DFT results

a-InGaZnO4 cooled at a rate of 3 × 10¹² K/s, O atom (bonded to 3 In and 1 Zn; 3.68 Å from the defect) at interstitial H (charge +1; as a hydroxyl; nearest metals In at 2.5 Å, In at 2.7 Å, In at 2.7 Å, Zn at 2.7 Å and Ga at 2.7 Å)
functional: r2SCAN meta-GGA
remark: not checked against measurements; a learned potential made the glass; without the cell's charged background, about 0.2 eV higher per unit of positive charge; with the core hole its sign may differ
initial-state O 1s binding-energy shift (relative to its element's mean in the defect-free film): -0.10 eV
initial-state O 1s binding-energy shift (relative to the same atom without the defect): 0.23 eV